Simulation summary

PBE+D3 predicts that a (110) slab of tetragonal AgCuAl<sub>2</sub> (No. 99) (slab thickness = 5.9 Å) (remark: doubtful: it includes the strain energy of another functional's geometry) has a surface energy of 1.48 J/m2.

PET-OMat-S (machine-learned potential) predicts that a (100) slab of orthorhombic YCrO<sub>3</sub> (No. 62) (slab thickness = 5.5 Å) (remark: not the ground state) has a surface energy of 1.46 J/m2.

GGA-PBEsol predicts that a (110) slab of tetragonal YInN<sub>2</sub> (No. 123) (slab thickness = 9.6 Å) (remark: doubtful: it includes the strain energy of another functional's geometry) has a surface energy of 0.96 J/m2.

GGA-PBEsol predicts that a (001) slab of rutile-type ZrO<sub>2</sub> (No. 136) (slab thickness = 9.7 Å) has a surface energy of 1.66 J/m2. When ZrO2 (monoclinic, P21/c) is measured, the mean surface energy is 2.9 J/m² (surface enthalpy, hydrated surface, averaged over facets, calorimetry on nanoparticles).

PET-OMAD-S (machine-learned potential) predicts that the (010) surface of BeCd4Se2Te3 (Cm) (6.5 Å film) has a surface energy of 0.31 J/m2.

PET-OMat-S (machine-learned potential) gives a (010) slab of monoclinic MgSb<sub>2</sub> (No. 11) (slab thickness = 10.1 Å) a surface energy of 0.32 J/m2.

MEAM (force field) predicts that a (11-20) slab of trigonal Fe<sub>3</sub>Co<sub>2</sub>Ni (No. 164) (slab thickness = 8.0 Å) has a surface energy of 2.21 J/m2.

GGA-PBEsol predicts that a (010) slab of orthorhombic In<sub>2</sub>GaSb<sub>3</sub> (No. 44) (slab thickness = 20.3 Å) has a surface energy of 0.48 J/m2.

MACE-MPA-0 (machine-learned potential) gives a (100) slab of orthorhombic ordered Ge<sub>0.5</sub>Si<sub>0.5</sub>O<sub>2</sub> (No. 65) (slab thickness = 9.2 Å) a surface energy of 1.20 J/m2.

LDA gives a (110) slab of tetragonal BSbO<sub>4</sub> (No. 141) (slab thickness = 8.9 Å) (remark: doubtful: it includes the strain energy of another functional's geometry) a surface energy of 1.59 J/m2.

GGA-PBEsol predicts that a (100) slab of tetragonal TiMoC (No. 119) (slab thickness = 4.2 Å) has a surface energy of 2.29 J/m2.

MACE-MPA-0+D3(BJ) (machine-learned potential) gives a (100) slab of R-Nb<sub>2</sub>O<sub>5</sub> (slab thickness = 13.0 Å) a surface energy of 0.93 J/m2.